First-principles data

Compound, Symmetry, Theory, Remark, Ratio of bulk modulus to shear modulus, Longitudinal speed of sound [km s⁻¹], Sound velocity v_T (shear mode) [km s⁻¹], Average acoustic velocity [km s⁻¹], Θ_D [K], Minimum lattice contribution to the thermal conductivity [W/(m·K)]
Ba1 O8 Ta5, P4/m, DFT (r2SCAN), "metallic, and in good metals electrons carry most of the heat", 2.03, 5.52, 3.01, 3.36, 427, 1.2
La1 Pd2 Sr1, P21/m, DFT (r2SCAN), "metallic, and in good metals electrons carry most of the heat", 2.72, 3.38, 1.68, 1.88, 188, 0.42
SnSeS, C2/m, r2SCAN+rVV10, -, 1.64, 3.40, 1.97, 2.19, 223, 0.48
6H-Ba3DyRu2O9, -, DFT (r2SCAN), -, 2.35, 5.45, 2.84, 3.18, 387, 1.0